DFT results

Mg16O4AsS11 (Cm, no. 8) by r2SCAN+D3(BJ)-ATM -> largest spin moment on one atom 0.467 μB
NiSiO3 (C2/c, no. 15) by HSE -> largest spin moment on one atom 1.770 μB
RbHoS2 (R-3m, no. 166), (11-20) facet, film thickness 6.0 Å by r²SCAN (remark: not the ground state) -> largest spin moment on one atom 3.954 μB
MnGa2S2Se2 (C2, no. 5) by r²SCAN -> largest spin moment on one atom 4.367 μB
LiCa2RuO6 (P21/c, no. 14) by HISS -> largest spin moment on one atom 0.730 μB
MgVO3 (Cmcm, no. 63) by DD-PBE0 -> largest spin moment on one atom 1.023 μB
Nb3VAs4Te4 (C2, no. 5) by HSE -> largest spin moment on one atom 2.259 μB
CuZrF6 (C2/m), (100) surface, 8.6 Å film by r²SCAN -> largest spin moment on one atom 0.812 μB
InRhF6 (R-3, no. 148), Rh-site Mn, sublattice concentration 1/4 by AM05 -> largest spin moment on one atom 3.639 μB
MgVN2 (R-3m), (10-10) surface, 6.7 Å film by HSE -> largest spin moment on one atom 1.354 μB
Hg2NiTeO6 (R-3) by r2SCAN+rVV10 (remark: not the ground state) -> largest spin moment on one atom 1.706 μB
AuCoO2 (R-3m, no. 166), (10-10) facet, film thickness 8.3 Å by r2SCAN+rVV10 -> largest spin moment on one atom 2.279 μB